Calculated properties

r²SCAN+rVV10 run on α-cristobalite SiO2(101) with 4.9 single silanols per nm², band of the torsion of OH bonded to Si (the lower in wavenumber of 2 such; one mode per cell) at the reacting site after the step O-H* + SiMe3(NEt2) → O-SiMe2(NEt2)* + CH4, 1.6 nm² cell (remark: such values missed their lab check in r2SCAN+rVV10; the product may have lower forms; less sure, as it couples to atoms that were held) finished: harmonic vibrational wavenumber ν̃ = 611 cm-1, harmonic band position after H → D exchange = 440 cm-1
rev-vdW-DF2//r²SCAN+rVV10 run on SiMe3(NHSiMe3) adsorbed on bare hexagonal La2O3(0001), coverage 0.83 × 10¹⁴ cm⁻², molecular state (remark: not checked against measurements) finished: adsorption energy E_ads (negative = exothermic) = -0.66 eV
CCSD(T)//ωB97X-D3(BJ) run on gaseous Pt(MeCp)Me, name: methyl(methylcyclopentadienyl)platinum (remark: not checked against measurements; a ground state's spin is unsure) finished: first vertical ionization energy = 7.58 eV, AIE = 6.98 eV, EA_v = 0.88 eV, adiabatic electron affinity (anion optimises to a rearranged structure) = 1.45 eV
DFT-PBEsol run on substitutional Al on the Ru site at the Σ7(321)[-111] symmetric tilt grain boundary in CsCl-type RuAl, 1.0 solute atoms/nm² (remark: not checked against measurements) finished: segregation energy relative to the equivalent site in bulk RuAl (negative if bound), most stable site = -0.52 eV
PBEsol on HSE06 geometries run on cubic Y2O3 in Ia-3, Ca on Y's site next to Ge on Y's site, charge +2, spin 1, on the Y site with 6 O at a mean 2.28 Å and the Y site with 6 O at a mean 2.28 Å, about C1 symmetry, nucleus: Ge with 4 O at 1.78 to 1.80 Å, part of the defect, 2.91 Å from the atom with the most spin (remark: the isotropic part lacks core polarization) finished: ⁷³Ge Fermi contact hyperfine interaction = 2.02 MHz, ⁷³Ge axial hyperfine parameter b (defined by A∥ = a + 2b) = -0.05 MHz
DFT-PBEsol run on adsorbate-free Ru(0001), band of the symmetric Ru-O stretch of O bonded to three Ru (the higher in wavenumber of 2 such; one mode per cell) at the reacting site after the step RuO4 → RuO3* + O*, simulation cell of 1.0 nm² (remark: not checked against measurements; the product may have lower forms) finished: IIR per cell (E ⊥ surface) = 1.4 km/mol
r²SCAN+rVV10 run on SrTiO3 (perovskite, 8 f.u. cell, 2 Ba in place of Sr, 2 Hf in place of Ti), one quasirandom cell, free-standing (stress-free), SG Cc (No. 9) (remark: not checked against measurements) finished: average length of the bonds to barium = 2.828 Å, min. Ba bond length = 2.699 Å, Ba-site ECoN = 11.3, maximum Ba displacement from the ideal position = 0.11 Å, average length of the bonds to strontium = 2.743 Å, min. Sr bond length = 2.543 Å
PBE0-D3(BJ)//ωB97X-D3(BJ) run on the gas-phase protolysis ScBr3 + PH3 → Sc(PH2)Br2 + HBr (remark: the same calculation in ωB97M-V missed its lab check on transition metals' reaction enthalpies) finished: enthalpy change of the reaction at 298 K = 151.8 kJ/mol
r²SCAN+rVV10 run on 4H-polytype SiC(0001) carrying one OH on every surface Si atom, reaction O-H* + AlMe3 → O-AlMe2* + CH4 (first ligand exchange), simulation cell of area 0.98 nm² (remark: on the hexagonally stacked one of this polytype's two terraces) finished: TS bond length of the new H-C bond = 1.34 Å, TS bond length of the new Al-O bond = 2.94 Å, TS bond length of the scissile O-H bond = 1.28 Å, TS bond length of the scissile Al-C bond = 2.13 Å, TS imaginary frequency (lower bound) = 933 cm-1
PBEsol ΔSCF on r²SCAN+rVV10 geometries run on hydroxylated monoclinic HfO2(-111), with 2.3 terminal OH and 2.3 bridging OH per nm², surface Hf atom (bonded to 6 O, and to N of the adsorbate; 1.5 Å below the adsorbate-free surface's top heavy atom; one of 2 alike) beside intact adsorbed W(NtBu)2(NMe2)2, coverage 0.57 per nm² (remark: its lab check passed, but had no case like this; at best metastable, as a reacted form is lower; less sure for a transition metal in a compound) finished: XPS chemical shift of Hf 4f7/2 from the substrate component = -0.07 eV
RPBE//r²SCAN+rVV10 run on H-covered Ge(111), neutral Te atom on Ge's site, 1.25 nm² cell (remark: r2SCAN+rVV10 missed its lab check) finished: surface segregation energy relative to the eighth atomic layer (negative when favoured) = 0.97 eV, segregation energy from the eighth atomic layer to the fourth atomic layer (negative if favourable) = 0.07 eV, E_seg(8→1) with the site's H desorbed as ½ H2 (negative = favourable) = -1.75 eV
rev-vdW-DF2 run on bare WC(0001), ending in W, ordered monolayer of the carboxylic acid C11H5F17O2 (R-COOH → RCOO* + ½ H2, R = 1H,1H,2H,2H-perfluorodecyl), 2.73 molecules/nm², 1 per cell (remark: this kind of calculation missed its lab check; such changes were mostly too negative; a carboxylate has bent over, and binds through its carbon too) finished: Φ_coated − Φ_uncoated = -0.06 eV
ωB97M-V/C-PCM//B3LYP-D4 run on hydrolytic cleavage of the indium–phosphorus bond of the InP model compound In(OH)2(H2O)-PH2 by H3O⁺ in aqueous acid, 6 additional explicit water molecules, 1 M etchant, hydrolysis (remark: this method missed its lab check; includes the metal's uptake of water; the metal may hold too few waters) finished: G_rel of the reactant complex (RC) at 25 °C, with the infinitely separated reactants set to zero = -69.6 kJ/mol, free energy of activation for step 1 (hydrogen transfer) relative to the separate reactants at 25 °C = 25.2 kJ/mol, ΔG(intermediate) vs. separated reactants (bond intact, no new ligand on the metal except H2O, 25 °C) = -45.2 kJ/mol, Gibbs energy ΔG of the post-reactive complex relative to the reactants at infinite separation (25 °C) = -45.7 kJ/mol
rev-vdW-DF2 run on Si/Ti-terminated (131) surface of C54-type TiSi2 containing one Nb-on-Ti point defect 4.6 Å deep, indices refer to a cell with a < b < c finished: perpendicular height of niobium measured from the outermost atoms of the clean surface = -4.58 Å, Δr(Nb) relative to the lattice site = 0.01 Å, Nb–Si nearest-neighbour distance = 2.57 Å, Nb–Ti nearest-neighbour distance = 3.20 Å, net Bader charge of Nb = 0.71 e, greatest distance moved by a host atom = 0.06 Å
r²SCAN with HSE06 band edges run on ordered Hf0.5Zr0.5O2 in Cmmm, Pd_i (remark: a further charge may be stable; a lower state may be missing) finished: upper limit of the stable charge-state range = 4 e, q_min (lowest stable charge state) = -2 e
hybrid DFT (HSE06) run on O vacancy with extra NH, near the a-HfO2/a-Al2O3 interface, at a depth of 0.1 Å in amorphous Al2O3 from interface 1 (remark: one site in one model) finished: total spin magnetization in charge state 0 = 0.00 Bohr magnetons
r²SCAN molecular dynamics run on clean Mo(110) + 4.8 S/nm², recoil ejection of Mo from the surface, single MD trajectory, 7.765 eV outward normal recoil of Mo (10 Mo-Mo, 1 Mo-S surface bonds, depth 1.83 Å below the top atom), cell area 0.84 nm², 0 K finished: peak restoring force on Mo = 2.94 eV/Å, height of the Mo atom above its initial position when the force peaks = 0.56 Å, exit angle relative to the surface normal as the molybdenum breaks free = 32 °, surface-parallel component of the Mo kinetic energy at escape = 0.08 eV, kinetic energy of the substrate when Mo clears the surface = 0.43 eV, displacement of the most displaced slab atom as the molybdenum atom clears the surface = 0.41 Å
optB88-vdW//rev-vdW-DF2 run on surface reaction CF3_ads → CF2_ads + F_ads on single-crystal Rh(100) (remark: not checked against measurements) finished: reaction energy for separately adsorbed reactants and products = -0.56 eV
hybrid DFT (HSE06) run on aluminum nitride, Cd_Al, charge 0, spin 1/2, about C3v symmetry, nucleus: Al with 4 N at 1.89 to 1.92 Å, 7.14 Å from the atom with the most spin (remark: the isotropic part lacks core polarization) finished: aluminum-27 A-tensor principal value closest to zero = 1.26 MHz, ²⁷Al principal hyperfine constant Aii (middle in magnitude) = 1.26 MHz, principal ²⁷Al hyperfine coupling of largest magnitude = 2.67 MHz
rev-vdW-DF2 run on reaction Al(N(CH3)2)2* + CuCl* → Al(N(CH3)2)2Cl* + Cu* on Al/Cu-terminated θ-CuAl2(101) finished: stretched Cu-Cl bond length in the TS geometry (bond breaking) = 2.33 Å, Al-Cl separation at the saddle point for the nascent bond = 2.80 Å, magnitude of the imaginary vibrational wavenumber at the saddle point, slab kept rigid = 68 cm-1, Bader charge on the adsorbate in the transition state (net) = -1.00 e, ZPVE correction to the forward barrier height = -0.02 eV
PBEsol ΔSCF on r²SCAN+rVV10 geometries run on bare InP(110), O atom (bonded to Ru, and to In of the surface; one of 2 alike) of intact adsorbed RuO4, coverage 0.68 per nm² (remark: not checked against measurements; partly dissociated, with a bond stretched by over 18%; at best metastable, as a reacted form is lower; less sure, as electrons probably drifted into a level that the hole pulls down) finished: ΔBE(O 1s) vs. O bonded to Ru in RuO4(g) = -4.33 eV
ωB97M-V//ωB97X-D3(BJ) run on gas-phase dissociation CrCp(CO)2(NO)⁻ → CrCp(CO)(NO)⁻ + CO (remark: not checked against measurements; the double hybrid and the other functionals disagree; spin-contaminated) finished: dissociation energy at 0 K = 0.90 eV
r²SCAN+rVV10 run on single ZrSe2 sheet on a polar monolayer Ga2Se3 substrate of the α-In2Se3 structure type, 1×1 on 1×1 cells, the polar layer strained to fit (remark: not checked against measurements) finished: magnitude of the dipole-induced potential step across an isolated α-In2Se3-type Ga2Se3 layer on this lattice = 1.272 V
r²SCAN+rVV10 run on one P atom on free-standing monolayer h-BN with a six-atom hole (one ring) whose 6 rim atoms each carry one H, where it lands finished: absolute height relative to the sheet midplane = 1.94 Å, net Bader charge of phosphorus = 0.15 e, m_P within the PAW augmentation sphere = 0.40 Bohr magnetons, closest P···N contact distance between guest and sheet = 1.89 Å, closest P···B contact distance between guest and sheet = 1.98 Å, maximum displacement of the membrane atoms = 0.69 Å